Q: What does PBEsol give for ordered TiTa$_{0.5}$Nb$_{0.5}$C$_2$ (#99)?
A: The lowest optical phonon frequency at Γ (imaginary shown as negative) is 145.0 cm-1.

Q: What does HSE06 give for the MgCu$_2$In(11$\bar{2}$0) surface (#194) (10.9 Å film)?
A: The calculated band-gap energy is 0.0 eV.

Task: estimate the HSE06 result for substitutional arsenic on the nitrogen site in MgZr$_3$N (#47) (1 in 6).
Answer: electronic density of states near the Fermi level (within about 0.4 eV) 0.470 states/eV per atom

Task: estimate the r²SCAN result for Fe$_5$Al$_8$ (#217) (remark: doubtful: it includes the strain energy of another functional's geometry).
Answer: E$_{form}$ -0.2 eV atom⁻¹

Q: What does r²SCAN give for a neutral vacant oxygen site in Y$_3$O (#182) (24-atom cell)?
A: The average outward relaxation of the first-neighbor shell around the defect is 0.114 Å and the largest displacement magnitude among host-lattice atoms is 0.133 Å.

Q: What does r²SCAN give for Mn$_2$Co$_2$Ni$_5$ (#12)?
A: The reflectivity at 589 nm is 60.41 %, the refractive index at a wavelength of 589 nm is 3.035, the refractive index at a wavelength of 193 nm is 0.955 and the k (193 nm) is 1.941.

Q: What does r2SCAN+rVV10 give for a neutral vacant selenium site (site 7 of 8) in a sheet of ordered MoSe$_{1.6}$Te$_{0.4}$ (30-atom cell, from the pure elements) (remark: doubtful: it includes the strain energy of another functional's geometry)?
A: The E$_f$ is 3.0 eV.

Task: estimate the r²SCAN result for a neutral niobium-on-tantalum antisite (8-fold site) in ordered Ta$_{1.5}$Nb$_{0.5}$Mo (#123) (24-atom cell).
Answer: average outward relaxation of the first-neighbor shell around the defect -0.002 Å and largest displacement magnitude among host-lattice atoms 0.012 Å

Q: What does r²SCAN give for the GdFeO3-type BiRhO$_3$(001) surface (10.6 Å film) (remark: doubtful: the cells may differ in a second way, such as a distortion that only some of them made, so their differences needn't come from the stated change)?
A: The E$_{vac}$ − E$_{CBM}$ is 4.3 eV.

Q: What does r2SCAN+D3(BJ) give for the (100) surface of HfTi2O (Cmmm) (11.4 Å film)?
A: The surface energy γ is 2.4 J/m^2.

Task: estimate the LDA result for the (101) surface of Ir2AuZn3 (P4/mmm) (11.6 Å film).
Answer: work function Φ 4.8 eV

Task: estimate the r²SCAN result for neutral oxygen at an interstitial site in VNi$_2$Zn (#123) (32-atom cell).
Answer: electronic density of states near the Fermi level (within about 0.4 eV) 0.721 states/eV per atom

Q: What does HISS give for the Y$_3$Sc$_7$(100) surface (#12) (8.3 Å film) (remark: doubtful: it includes the strain energy of another functional's geometry)?
A: The surface energy γ is 1.2 J/m^2.

Q: What does HSE06 give for Cs$_2$OsO$_2$Cl$_4$ (#139)?
A: The unit-cell edge length a is 7.387 Å and the c is 10.10 Å.

Q: What does EAM (force field) give for the MoPt$_5$(010) surface (#65) (17.7 Å film)?
A: The surface energy γ is 2.1 J/m^2.

Q: What does HSE06 give for Sb substituting for V in alpha-V2O5 (Pmmn) (1 in 8) (remark: doubtful: it includes the strain energy of another functional's geometry)?
A: The substitution energy is 5.0 eV.